DFT results

Calculations on La5NO2S2Se2 in C2/m with DFT-HSE06 (remark: doubtful: it includes the strain energy of another functional's geometry) yield an energy of mixing from La5NO2S4 and La5NO2Se4 in the C2/m structure of -3.044 meV/atom.